At the r²SCAN level, ordered Mg$_{0.25}$Cd$_{0.75}$S (space group P3m1) (+3% uniaxial strain along [0001]) shows a lattice constant a of 4.090 Å, a lattice constant c of 13.80 Å, a density of 4.069 g/cm³, a mean distance to the nearest neighbour of 2.520 Å, a shortest distance from Mg to its first shell of neighbours of 2.478 Å and a longest distance from Mg to its first shell of neighbours of 2.488 Å.
According to r²SCAN, Mg2Zn2S3Se (space group Pm) has a lattice constant a of 6.451 Å, a lattice constant b of 3.960 Å, a lattice constant c of 6.867 Å, a density of 3.356 g/cm³, a mean distance to the nearest neighbour of 2.378 Å and a β of the conventional cell of 90.13 °.
At the r²SCAN level, Nb6Cr (space group C2/m) (+1% uniaxial strain along [100]) shows a lattice constant a of 10.34 Å, a lattice constant b of 3.228 Å, a lattice constant c of 7.256 Å, a density of 8.448 g/cm³, a mean distance to the nearest neighbour of 2.740 Å and a shortest distance from Nb to its first shell of neighbours of 2.722 Å.
According to r²SCAN, Ru$_{2}$Ga$_{3}$ (space group I4/mmm) has a lattice constant a of 3.110 Å, a lattice constant c of 14.24 Å, a density of 9.914 g/cm³, a mean distance to the nearest neighbour of 2.576 Å, a shortest distance from Ru to its first shell of neighbours of 2.554 Å and a longest distance from Ru to its first shell of neighbours of 3.110 Å.